Computed values

PrNdCu₂O₂S₂ (space group P4mm, tetragonal) was studied in r²SCAN, where its electric field gradient Vzz at Cu equals 0.55 ×10²¹ V/m², its (Vxx − Vyy)/Vzz at the Cu site equals 0.67, its magnitude of e²qQ/h at the Cu site equals 2.93 MHz, its highest nuclear quadrupole resonance frequency of copper equals 1.57 MHz, its electric field gradient Vzz at O equals 1.23 ×10²¹ V/m² and its (Vxx − Vyy)/Vzz at the O site equals 0.15.

Within r²SCAN, Sr2AuAl (space group P21/m) is found to have an electric field gradient Vzz at Al of 1.08 ×10²¹ V/m², a (Vxx − Vyy)/Vzz at the Al site of 0.13, a magnitude of e²qQ/h at the Al site of 3.84 MHz and a highest nuclear quadrupole resonance frequency of aluminum of 1.15 MHz.

Within r²SCAN, BaEuSn (space group Pnma, orthorhombic) is found to have an electric field gradient Vzz at Ba of 6.55 ×10²¹ V/m², a (Vxx − Vyy)/Vzz at the Ba site of 0.47, a magnitude of e²qQ/h at the Ba site of 37.4 MHz, a highest nuclear quadrupole resonance frequency of barium of 19.4 MHz, an electric field gradient Vzz at Eu of 2.92 ×10²¹ V/m² and a (Vxx − Vyy)/Vzz at the Eu site of 0.08.

Within r²SCAN, Sr5Zn4In (space group P4/mmm) is found to have an electric field gradient Vzz at In of -7.12 ×10²¹ V/m², a (Vxx − Vyy)/Vzz at the In site of 0.00, a magnitude of e²qQ/h at the In site of 133 MHz and a highest nuclear quadrupole resonance frequency of indium of 22.2 MHz.

RbHgBeF₆ (space group C2, monoclinic) was studied in r²SCAN, where its electric field gradient Vzz at Rb equals 3.23 ×10²¹ V/m², its (Vxx − Vyy)/Vzz at the Rb site equals 0.34, its magnitude of e²qQ/h at the Rb site equals 10.4 MHz, its highest nuclear quadrupole resonance frequency of rubidium equals 5.31 MHz, its electric field gradient Vzz at Be equals 0.114 ×10²¹ V/m² and its (Vxx − Vyy)/Vzz at the Be site equals 0.99.

Within r²SCAN, LaCo₁₂B₆ (space group R3̄m, rhombohedral) is found to have an electric field gradient Vzz at La of 3.16 ×10²¹ V/m², a (Vxx − Vyy)/Vzz at the La site of 0.00, a magnitude of e²qQ/h at the La site of 15.8 MHz, a highest nuclear quadrupole resonance frequency of lanthanum of 3.38 MHz, an electric field gradient Vzz at B of 0.66 ×10²¹ V/m² and a (Vxx − Vyy)/Vzz at the B site of 0.61.

Within r²SCAN, Co3Al (space group Pm-3m) is found to have an electric field gradient Vzz at Co of 3.11 ×10²¹ V/m², a (Vxx − Vyy)/Vzz at the Co site of 0.00, a magnitude of e²qQ/h at the Co site of 31.5 MHz, a highest nuclear quadrupole resonance frequency of cobalt of 6.76 MHz and an electric field gradient Vzz at Al of 0.00 ×10²¹ V/m².

ZrNi₉Sb₂ (space group P4/mmm, tetragonal) was studied in r²SCAN, where its electric field gradient Vzz at Zr equals 2.85 ×10²¹ V/m², its (Vxx − Vyy)/Vzz at the Zr site equals 0.00, its magnitude of e²qQ/h at the Zr site equals 12.1 MHz, its highest nuclear quadrupole resonance frequency of zirconium equals 3.64 MHz, its electric field gradient Vzz at Sb equals 2.15 ×10²¹ V/m² and its (Vxx − Vyy)/Vzz at the Sb site equals 0.00.